Simulation summary

r2SCAN, against HSE06's band edges predicts that interstitial H in Cu2MgGeO4 (P2/c) has a donor level below the CBM of 1.53 eV, a defect acceptor level above the valence band edge of 2.16 eV, an energy separation between the deepest defect level and the nearest band edge of 1.01 eV and a formation energy of H_i⁺ at the VBM of 0.49 eV.
r2SCAN predicts that the (0001) face of Mo2GeC (P63/mmc, no. 194) has a surface energy of 1.30 J m⁻².